Computed values

| Crystal | Symmetry | Functional | Theoretical energy gap [eV] |
|---|---|---|---|
| PtGe₂Te₂Se₂ | C2/m | HSE06 | 0.4 |
| Pb₂(SeO₄)F₂ | C2/c | GW (G0W0@r2SCAN) | 5.7 |